When rubidium cerium scandium selenide (Rb₂CeSc₂Se₆) (C2/m) is calculated with r2SCAN+rVV10, the average volume of rubidium atoms by Bader partitioning is 28.9 Å^3, the average volume of cerium atoms by Bader partitioning is 19.2 Å^3, the average volume of scandium atoms by Bader partitioning is 10.9 Å^3 and the average volume of selenium atoms by Bader partitioning is 37.3 Å^3. When the La-Y-Ir compound LaY₂Ir₉ (R3̄m) is calculated with DFT (r2SCAN), the average volume of lanthanum atoms by Bader partitioning is 18.7 Å^3, the average volume of yttrium atoms by Bader partitioning is 14.1 Å^3 and the average volume of iridium atoms by Bader partitioning is 18.6 Å^3. We ran DFT (r2SCAN) on Y6C3Se2 (C2/m) and found that its average volume of yttrium atoms by Bader partitioning is 17.3 Å^3, its average volume of carbon atoms by Bader partitioning is 22.3 Å^3 and its average volume of selenium atoms by Bader partitioning is 32.5 Å^3. We ran DFT (r2SCAN) on Ti6Fe5Ga (Immm) and found that its average volume of titanium atoms by Bader partitioning is 10.4 Å^3, its average volume of iron atoms by Bader partitioning is 17.2 Å^3 and its average volume of gallium atoms by Bader partitioning is 18.5 Å^3.